Ta2TiCN2 (P-6m2) by DFT (PBEsol) => average volume per atom 10.5 Å³ per atom
PtMnS4 (P2/m), on the lattice of TiPtS4 by DFT-LDA => magnetic moment 0.48 μ_B/atom
potassium magnesium hydride (Pm-3m) by DFT (PBEsol) (remark: without LO-TO splitting) => ω_max(Γ) 1221 1/cm
WVS3Te (Pmn21) by optB88-vdW (remark: doubtful) => average DOS within approximately ±0.4 eV of the Fermi level 0.483 states/eV per atom
GaAg (Pm-3m) by PET-MAD-S 1.6 (machine-learned potential) (remark: without LO-TO splitting) => ω_max(Γ) 115 1/cm
InGaAl2Se6 (R3) by HSE06@PBE (remark: doubtful: the step to a band edge, which was taken from another method's bands, may not hold here) => calculated minimum direct band gap 1.117 eV
zirconium dioxide (P4_2/nmc), +1% uniaxial strain along [110] by GW (G₀W₀@PBE) => calculated band gap 5.42 eV [experiment: unstrained ZrO2 (tetragonal, P42/nmc): band gap 5.8 eV]
ScInO3 (R3c) by DFT (PBE) => average volume per atom 12.7 Å³ per atom
PbGe (F-43m), on the lattice of SnGe by PET-OMAD-S (machine-learned potential) => GH 8.79 GPa, Hill Young's modulus EH 25.26 GPa, stiffness matrix element C11 72.36 GPa, stiffness matrix element C12 62.90 GPa, stiffness matrix element C44 13.31 GPa
PdPt2Fe9 (P4/mmm) by EAM (force field) (remark: without LO-TO splitting) => ω_max(Γ) 262 1/cm
CrWO6 (P4/mmm) by DFT (PBE) => heat of formation -1.64 eV per atom
Sc5Y2N7 (R-3m), -0.75% biaxial strain in the (0001) plane by r2SCAN meta-GGA => lattice strain perpendicular to the (0001) planes 0.329 %